Q: What does HSE06 on r2SCAN geometries give for an O atom (bonded to 1 In, 2 Ga and 1 Zn at 1.86 to 2.37 Å) in amorphous In-Ga-Zn oxide (In:Ga:Zn = 1:2:1) (defect-free, quenched sample 3) (remark: such values missed their lab check; a learned potential made the glass)?
A: The oxygen-17 quadrupolar coupling C_Q is 4.31 MHz.

Task: estimate the LAK on r2SCAN geometries result for an O atom (bonded to 3 In at 2.02 to 2.14 Å) in amorphous In-Ga-Zn-O (In:Ga:Zn = 3:1:2) (pristine, quenched model 4) (remark: such values missed their lab check; a learned potential made the glass).
Answer: oxygen-17 quadrupolar coupling C_Q 5.28 MHz

Q: What does LAK on r2SCAN geometries give for an O atom (bonded to 3 In and 1 Zn; 3.32 Å from the defect) at an O vacancy (charge 0; the missing O was bonded to 2 In and 1 Ga; nearest metals Ga at 1.8 Å, In at 2.1 Å, In at 2.6 Å, In at 3.1 Å and In at 3.2 Å) in amorphous In-Ga-Zn-O (In:Ga:Zn = 10:1:1) (remark: such values missed their lab check; a learned potential made the glass; it may ionize in a larger cell)?
A: The oxygen-17 quadrupolar coupling C_Q is -1.47 MHz.

Q: What does HSE06 on r2SCAN geometries give for an O atom (bonded to 2 In and 1 Ga at 1.83 to 2.10 Å) in amorphous In-Ga-Zn oxide (In:Ga:Zn = 3:1:1) (defect-free, quenched sample 3) (remark: such values missed their lab check; a learned potential made the glass)?
A: The oxygen-17 quadrupolar coupling C_Q is 4.26 MHz.